Simulation summary

formula & space group & case & method & result \\
\hline
Co2CrAl & Fm-3m & - & DFT-r2SCAN & shear modulus 116 GPa; Young's modulus E 295 GPa \\
triclinic CaGeO5Zr & P-1, triclinic & - & DFT-HSE06 & atomic volume 13 Å^3/atom \\
rhombohedral SbScTe3 & R3m, rhombohedral & - & r²SCAN+rVV10 & total (electronic + ionic) dielectric constant 45 \\
monoclinic InSr3Zn & P2_1/m, monoclinic & spin-orbit: if heavy & DFT-r2SCAN & line resistivity at 8 nm linewidth and 300 K (square cross-section, r2SCAN with any spin-orbit coupling correction) 57.9 μΩ cm \\
rhombohedral C3Ga2V5 & R-3m, rhombohedral & - & DFT-r2SCAN & E_f -0.6 eV/atom \\
orthorhombic Cu2SSiTe2 & Cmc2_1, orthorhombic & - & DFT-r2SCAN & incompressibility 65 GPa \\
monoclinic Rb2Te3Zr & P2_1/c, monoclinic & - & r²SCAN+rVV10 & lattice thermal conductivity along the a axis at 300 K from the Boltzmann transport equation with r2SCAN 0.35 W/(m K); r2SCAN lattice thermal conductivity κL in the b direction at 300 K from the phonon Boltzmann equation 0.24 W/(m K); lattice thermal conductivity along [001] at 300 K obtained by solving the BTE with r2SCAN force constants 0.61 W/(m K); MFP below which phonons contribute 50% of κ_lat at 300 K (r²SCAN, BTE) 2.1 nm; average lattice thermal conductivity κL at 300 K without isotope scattering (Boltzmann transport equation, r2SCAN) 0.38 W/(m K); four-phonon scattering rate of heat-carrying phonons normalized to their total rate at 300 K (Boltzmann equation, r2SCAN functional) 13.8 % \\
monoclinic Ga2O7Si2 & P2_1/c, monoclinic & - & DFT-r2SCAN & first-step gravimetric water uptake from ice, relative to the starting solid 5.9 % \\
BaZnMoF7 & P21/c & - & DFT-r2SCAN & incompressibility 58 GPa \\
trigonal Mg2O3Zn & P-3m1, trigonal & - & DFT-r2SCAN & lattice thermal conductivity along the a axis at 300 K from the Boltzmann transport equation with r2SCAN 14.30 W/(m K); r2SCAN lattice thermal conductivity κL in the b direction at 300 K from the phonon Boltzmann equation 14.30 W/(m K); lattice thermal conductivity along [001] at 300 K obtained by solving the BTE with r2SCAN force constants 8.80 W/(m K); MFP below which phonons contribute 50% of κ_lat at 300 K (r²SCAN, BTE) 12.7 nm; average lattice thermal conductivity κL at 300 K without isotope scattering (Boltzmann transport equation, r2SCAN) 12.93 W/(m K); four-phonon scattering rate of heat-carrying phonons normalized to their total rate at 300 K (Boltzmann equation, r2SCAN functional) 9.6 % \\
cubic Ca6O8Ru & Fm-3m, cubic & - & DFT-r2SCAN & mass per unit volume 3.72 g/cm³; energy relative to competing phases 10 meV/atom; cohesive energy Ec 5.60 eV/atom \\
rhombohedral Cd2HgO3 & R-3m, rhombohedral & temperature: 300, mass of: Hg, mass: 50.0 & Boltzmann equation in r²SCAN, with Hg's mass set to 50 & r2SCAN Boltzmann-transport lattice thermal conductivity κ_lat at 300 K, averaged over x, y and z, with the mass of one element artificially changed 6.40 W/(m K); lattice thermal conductivity along the most conductive direction at 300 K (BTE, r2SCAN, atomic mass of one element changed) 7.90 W/(m K); smallest principal component of the lattice thermal conductivity tensor at 300 K from the Boltzmann transport equation with r²SCAN and a modified mass for one element 5.66 W/(m K); ratio of κph along the most conductive direction to that along the least conductive at 300 K with one element assigned a different mass (Boltzmann transport, r²SCAN meta-GGA) 1.40; isotopically pure average lattice thermal conductivity at 300 K (r2SCAN, BTE, one element's mass changed) 6.46 W/(m K); mean fractional linewidth ⟨Γ/ω⟩ at T = 300 K from the phonon BTE (r2SCAN, one element assigned a different mass) 4.14 % \\
Au12HgSn6 & R-3 & - & r²SCAN+rVV10 & incompressibility 90 GPa \\
hexagonal AsNb3Te3 & P6_3/m, hexagonal & - & DFT-r2SCAN & absolute ratio of negative- to positive-Grüneisen mode contributions to thermal expansion at 300 K, calculated with r²SCAN 0.00 %; r2SCAN full-QHA average linear CTE at 300 K 10.8 10⁻⁶/K; thermal stress coefficient on Si (CTE from r2SCAN) 1.17 MPa/K \\
CsCd2Br5 & P21/m & - & r²SCAN+rVV10 & mass per unit volume 4.84 g/cm³; energy relative to competing phases 76 meV/atom; cohesive energy Ec 2.61 eV/atom \\
tetragonal LiN5Ti4 & I4/m, tetragonal & - & r²SCAN, with independent particles & imaginary part of the film's refractive index at 365 nm 1.16; thin-film refractive index (n) at λ = 365 nm 2.97 \\